When an Al atom (bonded to 4 O at 1.68 to 1.82 Å; 2.3 Å from the defect's centre; 1.1 Å into the amorphous Al2O3 from the interface) at an O vacancy with added H (charge +3; 0.6 Å into the amorphous Al2O3 from the interface) in a stack of a-Al₂O₃/a-SiO₂ stack is calculated with r2SCAN ΔSCF on HSE06 geometries (remark: atoms' shifts narrowly missed their lab check; one small model of the interface; includes a wider rearrangement of the stack; atoms move off their sites; the passivant doesn't stay bonded at the defect; the frozen core made Al's shifts 12% off in test molecules), the core-level Al 2p binding-energy shift (relative to the mean line inside the amorphous Al2O3 without the defect) is 2.29 eV. We ran r²SCAN on an In_{Nb} center in NbSi₂ (niobium disilicide) (space group P6₂22) and found that its Bader charge of In is 0.53 e, its magnetic moment of In is 0 μB, its relaxation volume is 7.5 Å³, its shortest In-Si distance is 2.72 Å and its shortest In-Nb distance is 3.23 Å. We ran optB86b-vdW on r2SCAN geometries on vacancy-mediated Re diffusion in V₂N (divanadium nitride) (space group P3̄1m) (on the V sublattice, in a pair with one V vacancy) (remark: not checked against measurements) and found that its solute-vacancy binding energy (positive if they attract) is 0.42 eV. When H_i at the 30° Si-core Shockley partial in SiC (silicon carbide) (space group F4̄3m) (Burgers vector 1/6⟨112⟩, line along ⟨110⟩, glide plane (111), core structure: glide set, with its core atoms paired along the line, one defect per 12.3 Å of line) is calculated with HSE06 on r2SCAN geometries (remark: not checked against measurements), the most stable charge state (at the core, Fermi level at mid-gap) is 1 e, the most stable charge state (in the bulk, Fermi level at mid-gap) is 1 e and the transition level above the bulk valence band (+1/-1, in the bulk) is 1.75 eV. We ran rev-vdW-DF2 on the band of the antisymmetric W-F stretch of F bonded to W (one mode per cell) at the reacting site before the step WF4* → WF3* + F* (earlier: WF6 dissociates at its bond to F, then the fragment gives F to the face) on clean Ru(0001) (1.0 nm² supercell) (remark: not checked against measurements) and found that its infrared intensity (per cell, field normal to the surface) is 0.3 km/mol. When an O atom (neighbours Zn at 1.88 Å (which has 4 O), Zn at 1.95 Å (4 O), Zn at 1.96 Å (4 O)) in amorphous indium zinc oxide with an atomic In:Zn ratio of 1:3 (pristine structure from quench run 5, 1 eV line broadening, absolute energy scale set by the measured peak of ZnO) is calculated with r2SCAN with half a core hole (remark: such values missed their lab check; a learned potential made the glass), the onset of the O K-edge absorption (where the cross-section reaches 0.25 Mb) is 531.18 eV, the centroid of the O K-edge absorption (over 528 to 548 eV) is 538.59 eV, the peak energy of the O K-edge absorption (1st of 3 peaks) is 536.2 eV, the peak energy of the O K-edge absorption (2nd of 3 peaks) is 539.2 eV and the peak energy of the O K-edge absorption (3rd of 3 peaks) is 542.7 eV. We ran HSE06 on the Hf_{Al}–N_{O} complex in alpha-alumina (space group R3̄c) (charge -1, spin 1/2, about C1 symmetry, nucleus: Al with 6 O at 1.85 to 2.00 Å, 3.46 Å from the atom with the most spin) (remark: the isotropic part lacks core polarization) and found that its principal ²⁷Al hyperfine value (smallest in size) is 21.0 MHz, its principal ²⁷Al hyperfine value (middle in size) is 21.5 MHz and its principal ²⁷Al hyperfine value (largest in size) is 25.2 MHz. When amorphous W₅₀Si₂₀N₃₀ with one added Re atom (starting positions at the largest voids, after relaxation, mean over sites) is calculated with r²SCAN (remark: not checked against measurements; a learned potential made the glass; an estimate, as the glass settled further at some sites), the solution energy (against bulk Re) is 0.87 eV.